Simulation summary

Q: What does rev-vdW-DF2 on r²SCAN+rVV10 geometries give for one Ar atom in densified a-SiO2 (at the bottleneck of one simulation cell, within a ring of 8 Si and 8 O, centered 1.9 Å from the nearest atom of the unperturbed glass, shortest contact Ar···O 2.49 Å) (remark: not checked against measurements; the glass is a bond-switching model)?
A: The energy barrier for permeation from the gas phase to the highest saddle point on the most favourable path through the glass is 1.67 eV and the percolation barrier for diffusion through the glass, measured from the deepest site is 1.84 eV.

Task: estimate the HSE06 on r²SCAN geometries result for In_i in a-SiCN:H ([H] = 39 at.%) (cell average, taking the minimum-energy configuration from each cell) (remark: not checked against measurements; the glass is a bond-switching model; inside a band).
Answer: (+3/+1) CTL above the VBM -0.07 eV

Task: estimate the HSE06 on r²SCAN geometries result for a Ga atom (neighbours O at 1.87, 1.90 and 1.90 Å; H at 1.72 Å; nearest metal Ga at 2.89 Å; 1.57 Å from the defect) at an O vacancy holding one H (charge 0; as H on metal; the missing O was bonded to 3 Ga; nearest metals Ga at 1.6 Å, Ga at 2.0 Å, Ga at 2.1 Å, Ga at 3.3 Å and Ga at 3.4 Å) in non-crystalline Ga2O3 (remark: not checked against measurements; a learned potential made the glass; this method's Ga and In couplings were 30 to 70% too small in two measured radicals; the isotropic part lacks core polarization; this form is never the stable one in HSE06).
Answer: ⁶⁹Ga isotropic HFC constant 587 MHz, ⁶⁹Ga hyperfine tensor principal component with the smallest absolute value 556 MHz, principal value of A(⁶⁹Ga) with the second-largest magnitude 558 MHz and ⁶⁹Ga HFC tensor principal value of greatest magnitude 645 MHz

Q: What does DFT (r2SCAN) give for an O atom (bonded to 2 Ga and 1 Zn; to 3 Ga and 1 Zn without the defect; 3.53 Å from the defect) at interstitial H (charge -1; as a hydroxyl; nearest metals Zn at 2.4 Å, In at 2.7 Å, Ga at 2.7 Å, Zn at 2.7 Å and In at 2.8 Å) in amorphous mixed oxide of indium, gallium and zinc in the atomic proportions 1:3:2 (remark: not checked against measurements; a learned potential made the glass; metals trap two of the electrons, and in HSE06 such forms are almost never as stable as charge +1; includes a lasting rearrangement of the glass; without the cell's charged background, about 0.2 eV higher per unit of positive charge; with the core hole its sign may differ)?
A: The initial-state chemical shift of the O 1s binding energy from its mean in the defect-free film is 0.15 eV and the O 1s binding energy shift in the initial-state approximation, relative to the same atom without the defect is 0.04 eV.

Task: estimate the scalar-relativistic r²SCAN result for the Nb–Ru pair (neutral atoms, isolated) (lowest-energy spin-unrestricted solution found).
Answer: net number of unpaired electrons at 0.8 Å 1, net number of unpaired electrons at 0.9 Å 1, net number of unpaired electrons at 1 Å 1, net number of unpaired electrons at 1.1 Å 1, net number of unpaired electrons at 1.2 Å 1 and net number of unpaired electrons at 1.3 Å 1

Task: estimate the r²SCAN + T-matrix and Boltzmann transport result for a Cl_O center in bromellite (BeO) (direction-averaged, q = +1, n_def = 1e20 cm⁻³, carrier-phonon scattering not included) (remark: this method missed its lab check on dopants that give free carriers; the defect's scattering is probably a little low).
Answer: κ_lat at room temperature with boundary scattering (L = 20 nm) 43.7 W/m-K, κ_lat at room temperature with boundary scattering (L = 100 nm) 94.5 W/m-K and κ_lat at room temperature with boundary scattering (L = 1000 nm) 154 W/m-K

Task: estimate the ωB97M-V/SMD//B3LYP-D4 with no outer waters result for the aqueous CO3²⁻ ion (singlet; ligand, in any protonation state: carbonate).
Answer: HOMO energy level (E_HOMO) -8.103 eV, LUMO level (possibly a diffuse orbital) 1.216 eV, continuum-model energy of solvation -1076.3 kJ mol⁻¹ and electric dipole moment with respect to the center of mass 0.00 D

Task: estimate the DFT (r2SCAN) result for a Ga atom (bonded to 4 O; 3.69 Å from the defect) at interstitial H (charge +1; as a hydroxyl; nearest metals Ga at 2.4 Å, Zn at 2.4 Å, Ga at 2.6 Å, Ga at 3.1 Å and Ga at 3.2 Å) in amorphous Ga-Zn oxide (Ga:Zn = 5:1) (remark: such values missed their lab check; a learned potential made the glass).
Answer: NQCC C_Q for Ga-71 12.0 MHz and asymmetry parameter of the nuclear quadrupole interaction 0.73